Calculated properties

formula; space group; case; theory; result
AcMnGeO5; C2/c; -; r2SCAN+U; E(VB) − E(VB−1) in the spin channel of the valence-band maximum 0.00 eV
PtCu2Ga2; C2/m; -; r²SCAN; "zz component of the Cu electric-field-gradient tensor in its principal axis system -1.25 ×10²¹ V/m²; Cu-site field-gradient asymmetry parameter 0.17; unsigned quadrupole coupling constant (QCC) of Cu 6.66 MHz; Cu NQR frequency ν_NQR (highest line) 3.35 MHz; zz component of the Ga electric-field-gradient tensor in its principal axis system -5.35 ×10²¹ V/m²; Ga-site field-gradient asymmetry parameter 0.87"
Ca4PtAu2; R-3m; -; r²SCAN; "absorption cross section per unit volume of a small sphere in water from 400 to 700 nm 35 μm²/μm³; absorption cross section per unit volume of a small sphere in water from 700 to 1350 nm 4.7 μm²/μm³"
Ti4CoRh3; P4/mmm; -; r²SCAN; "shear modulus μ 59.5 GPa; elastic modulus (E) 162 GPa; Poisson's ratio 0.36; density 8.07 g/cm3; hydrostatic bulk modulus 193 GPa; elastic anisotropy index Aᵁ 0.23"
Hf3NbRu4; Pmmm; -; r²SCAN; "absorption cross section per unit volume of a small sphere in water from 400 to 700 nm 9.6 μm²/μm³; absorption cross section per unit volume of a small sphere in water from 700 to 1350 nm 5.0 μm²/μm³"
Ca3UHf2N6; C2/m; -; r²SCAN; "size of the spin moment per uranium atom with spin-orbit interaction included 0.81 μB; net spin moment μS from a spin-orbit calculation 1.00 μB per formula unit"
TiRuRh2; P4/mmm; -; r²SCAN; "bare Drude plasma energy 6.58 eV; minimum principal-axis bare plasma energy ħω_p,min 6.37 eV; lowest bulk plasmon energy 9.80 eV; solar-weighted absorptance of an optically thick sample 31 %; visible transmittance T_vis at a film thickness of 10 nm 9 %; hyperbolic bandwidth 0.00 eV"
Y3IrTe2; Immm; -; r2SCAN+rVV10; "elastic tensor component C11 117 GPa; elastic tensor component C12 32.6 GPa; elastic tensor component C13 56.3 GPa; elastic tensor component C22 151 GPa; elastic tensor component C23 41.9 GPa; elastic tensor component C33 101 GPa"
BaCu(SeO3)2; C2/c; -; HSE; largest magnitude of the magnetisation integrated over one Cu-centred atomic sphere 0.73 μB
FePd2Zn; P4/mmm; -; r²SCAN; "absorptive part of the interband relative permittivity at 3 eV 14; absorptive part of the interband relative permittivity at 5 eV 5.7"
LiBaCuF6; P312; -; r2SCAN shifted to the HSE06 gap; "direct optical absorption onset E_onset at 1 μm⁻¹ 4.21 eV; calculated offset of the absorption onset above the band gap 0.06 eV; direct optical absorption onset E_onset at 10 μm⁻¹ 4.75 eV; α_direct at λ = 589 nm 0.00 per μm; maximum theoretical PV efficiency for a 0.5-micrometer-thick absorber (direct absorption only) 0.0 %"
KEuVSe4; P21/m; -; r2SCAN+rVV10; "average net Bader charge per K atom 0.83 e; average net Bader charge per Eu atom 1.54 e; average net Bader charge per V atom 1.41 e; average net Bader charge per Se atom -0.95 e"
Ra5HO4; C2/m; -; r²SCAN; "position of the reflectivity dip 700 nm; reflectance at the dip minimum 1 %"
Y2FeCo2; Immm; -; r²SCAN; "Y 4d partial density of states at the Fermi level per eV per Y atom 0.64; Fe 3d partial density of states at the Fermi level per eV per Fe atom 0.52; Co 3d partial density of states at the Fermi level per eV per Co atom 0.47"
Nb2GeSiSb2; P-4m2; 121Sb Mössbauer spectrum; r²SCAN; "Sb Mössbauer shift δ (w.r.t. InSb) 0.72 mm/s; quadrupole coupling eQV_zz at the Sb site -2.89 mm/s; zz component of the Sb electric-field-gradient tensor in its principal axis system 6.60 ×10²¹ V/m²; Sb-site field-gradient asymmetry parameter 0.05"
LiPTeO5; P-1; -; r²SCAN; "energy above the hull (EAH) 0.0 meV per atom; cohesive energy of the solid 4.64 eV per atom; density 4.06 g/cm3; heat of formation with spin-orbit effects included -1.948 eV per atom"
FeNiAs6; C2/m; -; HSE; calculated bandgap energy 0.00 eV
HfNb5Mo6; Immm; -; r²SCAN; "hyperbolic bandwidth 0.00 eV; mean ε2 over 800–2500 nm (interband only, no Drude term) 36"
Ca2MnRh4As3; P-4m2; -; r²SCAN; "shear modulus μ 44.4 GPa; elastic modulus (E) 120 GPa; Poisson's ratio 0.35; density 7.28 g/cm3; hydrostatic bulk modulus 129 GPa; elastic anisotropy index Aᵁ 0.18"
Cs2TlUCl8; P2/m; -; HSE; calculated minimum direct energy gap 1.47 eV
Rb3GeSe3; C2/m; -; r2SCAN+rVV10; "electron DOS mass mde 1.0 m₀; effective density of states in the conduction band at 300 K 2.7e+19 cm^-3; spacing of the two lowest CBs 1.03 eV; effective mass of holes 1.4 m₀; valence-band density-of-states effective mass 2.2 m₀; NV (300 K) 8.2e+19 cm^-3"
La8Ir3PdTe4; R-3m; -; r2SCAN+rVV10; "bare Drude plasma energy 3.42 eV; minimum principal-axis bare plasma energy ħω_p,min 3.33 eV; lowest bulk plasmon energy 12.30 eV; solar-weighted absorptance of an optically thick sample 61 %; visible transmittance T_vis at a film thickness of 10 nm 42 %; hyperbolic bandwidth 0.00 eV"
Sr2AuZn4Ge3; P-4m2; -; r²SCAN; density of states at the Fermi level 0.27 per eV per atom
MnTiO3; Cmcm; -; HSE; calculated bandgap energy 3.14 eV